Simulation summary

r2SCAN+rVV10 gives the reaction GeH4(g) → GeH3* + H* (dissociative adsorption) at the two atoms of one dimer (bare Si and bare Si) on clean Si(001)-(2×1) with a subsurface Ge atom under the reaction site (cell cross-section 2.36 nm² parallel to the surface) (remark: this method missed its lab check on barriers) an activation barrier from the adsorbed state of 0.32 eV, an apparent activation energy (TS relative to the separated reactants) of -0.15 eV and a barrier for the reverse reaction of 2.28 eV. ωB97M-V//r2SCAN+rVV10 predicts that the reaction O-TaCl4* + NH3 → O-TaCl3(NH2)* + HCl (co-reactant's ligand exchange; following O-H* + TaCl5 → O-TaCl4* + HCl; the grafted Ta is bonded to one O and one OH of the surface) on α-cristobalite SiO₂(101) with 4.9 single Si-OH groups per nm² (cell cross-section 1.63 nm² parallel to the surface) (remark: r2SCAN+rVV10 missed its lab check on barriers) has an activation barrier from the adsorbed state of 1.64 eV, an apparent activation energy (TS relative to the separated reactants) of 0.16 eV, an Eb,rev referenced to the adsorbed products of 0.04 eV and an energetic span δE, max(Ej − Ei) with state j after state i, desorption included of 1.90 eV. r2SCAN+rVV10 predicts that the reaction H* + H* → H2(g) (recombinative desorption) at the two atoms of one dimer (Si-H and Si-H) on otherwise Cl-passivated Si(001)-2×1 surface (cell cross-section 2.36 nm² parallel to the surface) (remark: this method missed its lab check on barriers) has an activation barrier of 2.67 eV and an Eb,rev referenced to the adsorbed products of 0.47 eV. r2SCAN+rVV10 predicts that the reaction O-H* + MoCp2H2 → O-MoH(C5H5)2* + H2 (MoCp2H2 = bis(cyclopentadienyl)dihydridomolybdenum) on β-Si₃N₄(0001) with 6.0 OH/nm² and 6.0 NH/nm² (cell footprint 1.50 nm²) (remark: this method missed its lab check on barriers; the slab has a lower form) has an Ea from the adsorbed state of 1.73 eV and an apparent barrier (transition state vs. separated reactants) of 0.86 eV. rev-vdW-DF2//r2SCAN+rVV10 gives the reaction OH* + Si(nBu)(OH)3 → C4H11O3Si* + H2O (Si(nBu)(OH)3 = butyltrihydroxysilane) on amorphous HfO₂ with 6.7 OH/nm² (cell footprint 1.19 nm²) (remark: r2SCAN+rVV10 missed its lab check on barriers; a lower path may exist; one patch of a glass that a learned potential made) an Ea from the adsorbed state of 0.49 eV and an apparent barrier (transition state vs. separated reactants) of -1.15 eV. r2SCAN+rVV10 gives the reaction MoOCl4 → MoOCl3* + Cl* (with one of the surface's O pulled off it and onto the Mo) on amorphous Ta₂O₅ with 4.7 OH/nm² (cell footprint 1.27 nm²) (remark: this method missed its lab check on barriers; a lower path may exist; includes a surface proton's move; one patch of a glass that a learned potential made; the slab has a lower form) an Ea from the adsorbed state of 0.42 eV. HSE06-D3(BJ)//r2SCAN+rVV10 predicts that the etch step (*N)2(*NCl)GaCl → the surface without it + GaCl(g) (GaCl leaving; once the site has reacted with 1 Cl2) on pristine GaN(10-10) (computational cell spanning 0.99 nm² in the surface plane) (remark: not checked against measurements; a spin crossing wasn't calculated; it's only for a move to another site; the saddle may be that of another motion) has an energy barrier of 3.51 eV and a maximum energy increase from any state to any later state along the reaction path, counting desorption of 7.04 eV. r2SCAN+rVV10 predicts that the reaction AlMe2(OiPr) → AlMe(OiPr)* + Me* (dissociative adsorption) on pristine Mo(110) surface (cell cross-section 1.12 nm² parallel to the surface) (remark: this method missed its lab check on barriers; a higher saddle may lie on the way; the saddle covers only a later part of the step) has an E_act, measured from the start of the reaction coordinate of 0.09 eV, an apparent activation energy (TS relative to the separated reactants) of -2.96 eV and a barrier for the reverse reaction of 0.31 eV. rev-vdW-DF2//r2SCAN+rVV10 gives the reaction Si(nPr)(OMe)3 → C6H15O3Si* + H* (by C-H scission; Si(nPr)(OMe)3 = trimethoxy(propyl)silane) on pristine Cu(111) (cell footprint 1.48 nm²) (remark: r2SCAN+rVV10 missed its lab check on barriers) an Ea from the adsorbed state of 1.44 eV and an apparent barrier (transition state vs. separated reactants) of 0.55 eV. RPBE//r2SCAN+rVV10 predicts that the reaction O-H* + O-Hf(C5H5)(NMe2)2* → (O)2Hf(C5H5)(NMe2)* + HNMe2 (later ligand exchange; following O-H* + HfCp(NMe2)3 → O-Hf(C5H5)(NMe2)2* + HNMe2; the grafted Hf is bonded to two O and one OH of the surface) on hydroxylated monoclinic ZrO2(001), with 7.5 bridging OH per nm² (1.07 nm² cell) (remark: r2SCAN+rVV10 missed its lab check on barriers) has an activation barrier of 0.45 eV, an Eb,rev referenced to the adsorbed products of 0.57 eV and an energetic span δE, max(Ej − Ei) with state j after state i, desorption included of 0.45 eV. r2SCAN+rVV10 gives the reaction PhPO3H2 → C6H6O3P* + H* (by O-H scission; PhPO3H2 = phenylphosphonic acid) on pristine Ru(0001) (cell footprint 1.01 nm²) (remark: this method missed its lab check on barriers) an Ea from the adsorbed state of 0.22 eV and an apparent barrier (transition state vs. separated reactants) of -3.63 eV. HSE06-D3(BJ)//r2SCAN+rVV10 predicts that the reaction O-SiMe3* + TiCl4 → O-TiCl3* + SiMe3Cl (inhibitor's displacement; following O-H* + SiMe3(NMe2) → O-SiMe3* + HNMe2; the grafted Si is bonded to one O of the surface) on (0001)-oriented α-Al₂O₃ with a hydroxylated surface, 15.3 bridge-bonded OH per nm² (cell cross-section 1.37 nm² parallel to the surface) (remark: not checked against measurements; other bonds change too) has an activation barrier from the adsorbed state of 1.17 eV, an apparent activation energy (TS relative to the separated reactants) of 0.40 eV, an Eb,rev referenced to the adsorbed products of 0.86 eV and an energetic span δE, max(Ej − Ei) with state j after state i, desorption included of 1.17 eV. HSE06-D3(BJ)//r2SCAN+rVV10 gives the reaction NH2* + H* → NH3(g) (recombinative desorption) at an adatom and the nearest rest atom (N-H and Al-NH2) on otherwise H-covered AlN(0001)-2×2 with N adatoms (calculated in a cell of 1.00 square nanometers) (remark: r2SCAN+rVV10 missed its lab check on barriers) an activation energy of 2.10 eV, a reverse activation barrier Ea,r with respect to the adsorbed products of 0.20 eV and an overall barrier height including desorption, max(Ej − Ei) over all states i and later states j of 3.71 eV. RPBE//r2SCAN+rVV10 gives the reaction FC6H4NH2 → C6H5FN* + H* (by C-H scission) on pristine W(110) (cell footprint 1.13 nm²) (remark: r2SCAN+rVV10 missed its lab check on barriers) an Ea from the adsorbed state of 0.92 eV and an apparent barrier (transition state vs. separated reactants) of -0.25 eV. rev-vdW-DF2//r2SCAN+rVV10 gives the reaction Ru(dmbd)(CO)3 → Ru(dmbd)(CO)2* + CO (Ru(dmbd)(CO)3 = tricarbonyl(2,3-dimethylbutadiene)ruthenium) on model of the native oxide film on cobalt, wurtzite CoO(0001) with bridging OH at a surface density of 5.7 nm⁻² (cell footprint 1.40 nm²) (remark: r2SCAN+rVV10 missed its lab check on barriers; a lower path may exist; this method nearly closes the oxide's gap) an Ea from the adsorbed state of 1.04 eV and an apparent barrier (transition state vs. separated reactants) of 0.54 eV. r2SCAN+rVV10 gives the reaction Mo(C6H6)2 → C12H11Mo* + H* (by C-H scission, on the surface's metal atoms) at a full inhibitor layer of acetic acid (bound by AcOH → C2H3O2* + ½ H2; 5.6 per nm²) on clean TiN(100) surface (cell footprint 1.78 nm²) (remark: not checked against measurements; from a constrained structure, not a true saddle) an Ea from the adsorbed state of 4.56 eV.